DFT results

* KYSiSe₂S₂ (P2₁): r2SCAN volume 26.5 Å³/atom
* Ni2ZnPb4 (C2/m): PBEsol volume 21.4 Å³/atom
* CdSbI (P2₁/m): SevenNet-l3i5+D3(BJ) (machine-learned potential) (remark: doubtful: it relaxed to a cell whose proportions differ from the given one's by over 8%) volume 35.6 Å³/atom
* Cu₅NiSe₈ (copper nickel selenide) (F4̄3m): PBEsol volume 18.4 Å³/atom